Simulation summary

- cubic ordered Cd$_{0.75}$Zn$_{0.25}$Se (P$\bar{4}$3m, no. 215), gallium incorporated on the zinc sublattice, substituted fraction x = 1/4: DFT (r2SCAN) a-axis lattice constant 6.044 Å, mean dopant–neighbour distance over the 4 closest atoms 2.488 Å, relative change in volume per atom 1.309 %
- rhombohedral CdPbTe$_{2}$ (R$\bar{3}$m, no. 166): PET-OMat-S (machine-learned potential) cell volume per atom 32.0 Å3/atom
- orthorhombic NiPdSi$_{2}$ (Pmn2$_{1}$, no. 31): DFT (PBEsol) formation energy from the elements -0.55 eV atom⁻¹
- hexagonal SnNbS$_{2}$ (P6$_{3}$/mmc, no. 194): DFT (r2SCAN) (remark: doubtful) density of states within about 0.4 eV of the Fermi energy 0.346 states/eV per atom
- PbSn$_{3}$S$_{2}$Se$_{2}$, 2D sheet: DFT (PBE) (remark: doubtful: it includes the strain energy of another functional's geometry) enthalpy of mixing from the two-dimensional end members Sn$_{2}$SSe and Pb$_{2}$SSe of the same structure type 4.720 meV/atom
- monoclinic ordered Mg$_{0.8}$Cd$_{0.2}$Se (Cm, no. 8), neutral antisite cadmium on the magnesium sublattice (site 3 of 4), 30-atom supercell, referenced to the pure elements: DFT (PBE) formation energy E$_{f}$ 1.27 eV
- Sb2S3 (P-3m1), sheet, 1 layer: PBE+D3(BJ) cleavage energy 0.32 J m-2
- rhombohedral Sb$_{2}$Se$_{2}$Te (R3m, no. 160), 2D sheet, number of layers: 3: HSE06@PBE (remark: doubtful) E$_{vac}$ − E$_{VBM}$ 4.36 eV
- (11$\bar{2}$0) hexagonal TlScS$_{2}$ surface (P6$_{3}$/mmc, no. 194), slab thickness = 7.6 Å: PET-OMAD-S (machine-learned potential) specific surface energy 0.59 J m-2
- (001) beta-NaBH$_{4}$ surface (P4$_{2}$/nmc, no. 137), slab thickness = 8.7 Å: hybrid DFT (HSE06) E$_{vac}$ − E$_{VBM}$ 7.68 eV
- beta-Si3N4 (P63/m), (0001) surface, 5.8 Å film: DFT (PBEsol) CBM depth below vacuum 3.90 eV; vs lab value: Si3N4 (amorphous): electron affinity 2.1 eV
- hexagonal WMoS$_{2}$Te$_{2}$ (P$\bar{6}$m2, no. 187), neutral tungsten vacancy defect, biaxial ε$_{∥}$ = -0.75%, (0001) plane in the ordered lattice's basis, cell size 24 atoms, μ$_{i}$ at pure-element values: PBE+D3(BJ) formation energy E$_{f}$ 5.61 eV
- cubic Al$_{2}$PtRu (Fm$\bar{3}$m, no. 225): DFT (r2SCAN) a-axis lattice constant 6.006 Å
- orthorhombic LiB$_{3}$C$_{3}$ (Amm2, no. 38): DFT (PBEsol) length of lattice vector b 7.910 Å, lattice constant c 4.776 Å
- (311) α-Sn surface, 12.0 Å layer with hydrogen surface passivation: PBE+D3 E$_{vac}$ − E$_{VBM}$ 4.78 eV
- orthorhombic PtSi (Pnma), Pd substituting for Pt, 1 in 16: DFT (LDA) (remark: doubtful: it includes the strain energy of another functional's geometry) energy of substitution 0.15 eV